Computed values

* amorphous HfO2 between TiN(001) electrodes with 5.2 more O per nm², Ti atom (bonded to 5 N at 2.04 to 2.13 Å and 1 O at 2.20 Å; bonded to the added O; 2.2 Å into the electrode from the electrode's outer plane) at interstitial O (2.3 Å into the electrode from the electrode's outer plane) in a stack: r²SCAN ΔSCF (remark: atoms' shifts narrowly missed their lab check; one small model of the interface; the stack has a lower, rebuilt form; includes a wider rearrangement of the stack) Ti 2p CLS vs. the same atom with the defect absent 0.09 eV